| compound | functional | remark | result |
|---|---|---|---|
| I41/amd Mo2N(001) on P42/mnm FeGa3(001) | r2SCAN+rVV10 with HSE06 band edges | this method failed a lab check: a barrier's change between two metals on one substrate | φ_Bn 0.18 eV; φ_Bp 0.74 eV |
| film of HgCdTe2(001) [zincblende (100)] on AgI(100) | r2SCAN+rVV10 | not checked against measurements | valence band offset (HgCdTe2 relative to AgI) 0.07 eV; conduction band offset (HgCdTe2 relative to AgI) -1.43 eV |
| Ag(001) on a BaO-terminated BaTiO3(001) substrate | r2SCAN+rVV10 with HSE06 band edges | - | φ_Bn 2.12 eV |
| HfH2 on Ge(001) | r2SCAN with HSE06 band edges | this method failed its lab check | φ_Bn 0.44 eV; φ_Bp 0.21 eV |
| ZnSnSb2(110)/Cs2TeCl6(110) interface | r2SCAN+rVV10 | - | work of separation (WoS) 0.18 J/m²; shortest interfacial contact distance 2.49 Å; dipole potential step across the interface 0.20 eV |
| interface of LaScO3 with BaSnO3 grown on LaScO3(001) | a dielectric-dependent hybrid + spin-orbit coupling | - | valence band offset (LaScO3 relative to BaSnO3) 0.527 eV; theoretical bandgap of LaScO3 6.168 eV; theoretical bandgap of BaSnO3 3.431 eV |
| interface of La0.5Bi0.5Ga0.5In0.5O3 with Sr0.5Pb0.5SnO3 grown on K0.5Na0.5NbO3(001) | a dielectric-dependent hybrid + spin-orbit coupling | this method failed a lab check: barrier for electrons | conduction band offset (Sr0.5Pb0.5SnO3 relative to La0.5Bi0.5Ga0.5In0.5O3) -0.876 eV |
| Y2Ti2O7(100) with a PdCu3(100) overlayer | r2SCAN+rVV10 with HSE06 band edges | this method failed a lab check: a barrier's change between two metals on one substrate | φ_Bn 1.40 eV; φ_Bp 3.10 eV |
| W(110) on a Hf-terminated SrHfO3(101) substrate | r2SCAN+rVV10 | this method failed a lab check: a work of adhesion's change between two substrates | interfacial cleavage energy 1.93 J/m²; W_adh (upper limit 2 × metal surface energy) 1.93 J/m²; θ_c 120 ° |
| HfO2–AlSi3 interface | r²SCAN | a learned potential made the glass; this method failed a lab check: effective work function on HfO₂ | effective metal work function 3.433 eV |
| Ca3Ti2O7(100)/trigonal Si3N4(10-10) interface | r2SCAN+rVV10 | - | work of separation (WoS) 2.31 J/m²; shortest interfacial contact distance 1.61 Å; dipole potential step across the interface -2.95 eV |
| PtSi(101)/BaS3(101) interface | r2SCAN+rVV10 | this method failed a lab check: work of separation | work of separation (WoS) 1.18 J/m² |
| CdSe/Al0.8125Ga0.1875Sb on GaSb(110) | HSE06 + spin-orbit coupling | - | valence band offset (CdSe relative to Al0.8125Ga0.1875Sb) -1.289 eV; theoretical bandgap of CdSe 1.389 eV; theoretical bandgap of Al0.8125Ga0.1875Sb 1.359 eV |
| Pm-3m SmRh(110) on F-43m AlAs(110) | r2SCAN+rVV10 with HSE06 band edges | this method failed a lab check: a barrier's change between two metals on one substrate; 4f levels left out | φ_Bn 0.60 eV; φ_Bp 1.38 eV |
| MoSi2 contact on InP(100) | r²SCAN | - | interface energy E_int 1.49 J/m² |
| HfGeO4(001) with a TiN(100) overlayer | r2SCAN+rVV10 with HSE06 band edges | this method failed a lab check: a barrier's change between two metals on one substrate | φ_Bn 1.08 eV; φ_Bp 5.17 eV |